Computed values

## CuCaSrO2F2 (Cmcm, #63), using the SrPbCuO2F2 cell parameters
hybrid DFT (HSE06) results
calculated energy gap: 0.00 eV

## AlPd3 (Fm-3m, #225)
MS2 results
density of electronic states g(E) within roughly 0.2 eV on either side of the Fermi level: 0.395 states/eV per atom
⟨vF⟩: 6.221 10⁵ m/s